Computed values

PBEsol run on La₂Ni₄GeSi₃ in P4̄m2 finished: density of electronic states g(E) within roughly 0.4 eV on either side of the Fermi level = 0.641 states/eV per atom
SG4 run on Mg₃Y₃IrPt₂ (101̄0) surface in P6̄2m, 12.6-Å-thick slab finished: work function φ = 3.01 eV
r²SCAN+rVV10 run on TaMoSe3Te in Pmm2, neutral Mo vacancy (next to 4 Se and 2 Te), 24-atom cell, from the pure elements (remark: doubtful: the cells may differ in a second way, such as a distortion that only some of them made, so their differences needn't come from the stated change) finished: formation energy = 2.77 eV
LDA run on La₂NSeF (1 1 0) surface in C2/m, 3.8-Å-thick slab (remark: doubtful: the cells may differ in a second way, such as a distortion that only some of them made, so their differences needn't come from the stated change) finished: ionization potential (IP) = 3.78 eV
GFN1-xTB (tight binding) run on TiPt2S2Se4 in P-3m1, neutral S vacancy, 36-atom cell (remark: doubtful: it relaxed to a cell whose proportions differ from the given one's by over 8%) finished: density of electronic states g(E) within roughly 0.4 eV on either side of the Fermi level = 1.021 states/eV per atom
r2SCAN run on In₅AlP₅Sb in P3m1, V_Al⁰ defect, supercell size: 48 atoms (remark: doubtful: the moment doesn't fit the electron count, so bands are partly filled on this k-mesh) finished: net spin magnetization integrated over the cell = 1.444 μB, maximum local spin moment = 0.372 μB
r2SCAN run on Sr₂Ca₂MgAg in P1̄ finished: volume per atom = 38.3 Å3/atom
PET-MAD-S 1.6 (machine-learned potential) run on CaAuGa (0 0 1) surface in C2/m, 10.7-Å-thick slab finished: specific surface energy = 0.65 J/m2